First-principles data

LaKF4 (space group P4/mmm, No. 123) by PBEsol => bulk modulus B 58 GPa
γ-caesium lead iodide (space group Pnma, No. 62), biaxially strained by +1.5% in the (001) plane by r2SCAN => strain energy Es 1.276 meV atom⁻¹, average of the two in-plane principal stresses (tension taken as positive) 0.304 GPa
Zr2InN MAX phase, uniaxial strain ε = +0.5% along [0001] by HSE06 => volume 17 Å³ per atom
Ag7Cu (space group C2/m, No. 12) by PET-OMAD-S (machine-learned potential) => θD from elastic constants 249.2 K